Calculated properties

Crystal, Symmetry, Functional, Remark, Transverse optical phonon frequency at the Γ point [cm^-1], measured
rock-salt SrS, Fm-3m, AM05, -, 177, zone-centre TO phonon = 194 cm⁻¹ (NaCl type)
layered LiCoO2, -, revPBE, the highest polar mode's, 515, -
kyawthuite (BiSbO4), #15, r2SCAN+rVV10, the highest polar mode's, 706, -
2H-SnS2, -, revPBE+D3, the highest polar mode's, 336, -
Cr2O3, #167, revPBE+D3, the highest polar mode's, 608, -
Mg2Si, #225, vdW-DF2, -, 246, zone-centre TO phonon = 278 cm⁻¹ (infrared absorption maximum)
antimonselite (Sb2Se3), -, LDA, the highest polar mode's, 214, -
rutile SnO2, P42/mnm, RPBE, the highest polar mode's, 527, -
CsCl-type TlBr, #221, vdW-DF3-opt2, -, 43.5, zone-centre TO phonon = 43 cm⁻¹ (table mostly at 300 K)
Ag2MoO4, Fd-3m, revPBE, the highest polar mode's, 742, -
portlandite (Ca(OH)2), -, PBEsol, the highest polar mode's, 3660, -
NdVO4, #141, r²SCAN, the highest polar mode's, 812, -
rock-salt CaSe, #225, LDA, -, 191, zone-centre TO phonon = 168 cm⁻¹
rock-salt SnTe, Fm-3m, RPBE, "negative for an imaginary frequency, so the structure is unstable in this method", -55.2, "zone-centre TO phonon = 3.2 meV (rock salt, 4 K)"
tetragonal Na3SbS4, -, PBE0, the highest polar mode's, 403, -
ZnTe, -, RPBE, -, 158, zone-centre TO phonon = 177 cm⁻¹ (300 K)
NaCl, -, BEEF-vdW, -, 156, "zone-centre TO phonon = 164 cm⁻¹ (300 K, reststrahlen frequency)"
MgO, -, rVV10, -, 369, "zone-centre TO phonon = 400 cm⁻¹ (NaCl type, infrared reflectivity oscillator fit)"
PtSe2, #164, PBE, it relaxed far from the starting structure; the highest polar mode's, 222, -
zinc-blende CdTe, F-43m, optB86b-vdW, -, 137, zone-centre TO phonon = 141.1 cm⁻¹
1T-ZrS2, -, revPBE+D3, the highest polar mode's, 330, -
LiV3O8, #11, revPBE, the highest polar mode's, 1006, -
ZrS3, P21/m, revPBE, the highest polar mode's, 523, -
Cs2AgBiBr6 double perovskite, -, r2SCANh, the highest polar mode's, 137, -